PBEsol predicts that orthorhombic NaSn₃Te₄ (sodium tin telluride) (Cmmm, orthorhombic) has a resistivity at 300 K of a square wire 8 nm wide of 88.8 μΩ cm.

PBEsol gives rhombohedral Ca-Y compound CaY (R3̄m, rhombohedral) a resistivity at 300 K of a square wire 8 nm wide of 95.7 μΩ cm.